DFT results

Task: estimate the rev-vdW-DF2 result for Au replacing Pd in BaPdRhGe₂ in I-4m2 (substituted fraction x = 1/5) (remark: doubtful: it includes the strain energy of another functional's geometry).
Answer: substitution energy E_sub 0.75 eV

Task: estimate the r2SCAN+D3(BJ) result for neutral Al on the Ga site in GaAl₅Sb₆ in Pmm2 (48-atom host supercell).
Answer: calculated largest energy gap near the Fermi level 1.405 eV and calculated E_gap (HOMO-LUMO) 1.405 eV

Q: What does r2SCAN give for a (111) slab of La₆CSb₂ in Fm-3m (17.3 Å slab)?
A: The specific surface energy is 0.65 J/m^2.

Task: estimate the GAM result for a (110) slab of K₂MnHgCl₆ in P-1 (14.4 Å slab) (remark: not the ground state).
Answer: CBM depth below vacuum 4.10 eV